Simulation summary

Crystal	Space group	Case	Functional	Remark	Calculated energy band gap [eV]	experiment
rhombohedral LiSbOSe	R3m, rhombohedral	-	HSE06 hybrid DFT	-	2.0	-
hexagonal MoNi₂Cu	P6̄m2, hexagonal	-	WC	-	0.0	-
BiSbSe₃	-	two-dimensional structure	HSEsol	-	1.1	-
rhombohedral ordered Ti₀.₈Zr₀.₂N	R3̄m, rhombohedral	at 6 GPa	SCAN	-	0.0	-
orthorhombic RhPd₂Ni	Pmm2, orthorhombic	-	optB88-vdW	-	0.0	-
Li2BiSbS4	Pmma	at 1 GPa	GGA-PBEsol	-	0.0	-
GeSi5	Pmma	at 1.5 GPa	GGA-PBE	-	0.6	-
rhombohedral gallium oxide (Ga₂O₃)	R3̄, rhombohedral	under uniaxial strain of -2.4% in the [0001] direction	PBE0@PBE	doubtful: the k-points may have missed a band edge, or a crossing of bands	5.2	unstrained Ga2O3 (β, C2/m): band gap = 4.85 eV (approximate)
rhombohedral MgTi₄O₈	R3̄m, rhombohedral	+1.5% biaxial strain parallel to (0001)	GFN1-xTB (tight binding)	-	0.0	-
monoclinic ordered Zn₀.₇₅Cd₀.₂₅S₀.₅Se₀.₂₅Te₀.₂₅	Cm, monoclinic	(001)-plane biaxial strain: +1.5%, cell clamped out of plane	WC	-	0.3	-
cubic LaCu	Pm3̄m, cubic	-	DFT-LDA	-	0.0	-
HfZrO4	Pmmn	-1.5% biaxial strain in the (001) plane	PBE0@PBE	-	7.1	-
In2Al4As4BiP	P3m1	at 4.5 GPa	GGA-PBEsol	-	0.0	-
trigonal ordered MoS₁.₅Te₀.₅	P3m1, trigonal	under uniaxial strain of -1.5% in the [0001] direction	DFT-LDA	-	0.1	-
cubic HfFe₂C	Fm3̄m, cubic	-	GGA-PBEsol	-	0.0	-
hexagonal YCrGe₃	P6₃/mmc, hexagonal	FM spin arrangement	r2SCAN meta-GGA	-	0.0	-